Computed values

CdSiN2 [#187]
functional: LDA
formation energy: 0.5 eV per atom

In4AlGaAs6 [#21]
functional: PBE+rVV10L
remark: doubtful: it includes the strain energy of another functional's geometry
formation energy: -0.2 eV per atom

In6Al2P7As [#156]
functional: r²SCAN
formation energy: -0.4 eV per atom

Ba2SnPbO6 [#123]
functional: SevenNet-l3i5 (machine-learned potential)
formation energy: -1.9 eV per atom

Sr2AlNbO6 [#123]
functional: WC
remark: doubtful: it includes the strain energy of another functional's geometry
formation energy: -3.1 eV per atom

tetragonal CsPb2Br5
functional: LDA
remark: doubtful: it includes the strain energy of another functional's geometry
formation energy: -1.4 eV per atom

Ba2PbP2 [#36]
functional: LDA
formation energy: -0.9 eV per atom

SnGeSi4 [#44]
functional: r²SCAN
remark: doubtful: it includes the strain energy of another functional's geometry
formation energy: 0.1 eV per atom

SnSi2CGe2 [#156]
functional: LDA
remark: doubtful: it includes the strain energy of another functional's geometry
formation energy: 0.3 eV per atom

CaPbH4 [P-6m2]
functional: LDA
formation energy: -0.2 eV per atom

GeAs2CSe5 [#156]
functional: rev-vdW-DF2
formation energy: 0.4 eV per atom

AuInBr4 [#12]
functional: r²SCAN
remark: doubtful: it includes the strain energy of another functional's geometry
formation energy: -0.7 eV per atom

B6N5As [Cm]
functional: PBEsol
formation energy: -0.7 eV per atom

MgHgAsBr [R3m]
functional: PET-OMat-S (machine-learned potential)
formation energy: -0.5 eV per atom

Sr2SiCO6 [#155]
functional: SevenNet-l3i5+D3(BJ) (machine-learned potential)
formation energy: -2.5 eV per atom

Pb3Si5 [#25]
functional: PBEsol
formation energy: 0.4 eV per atom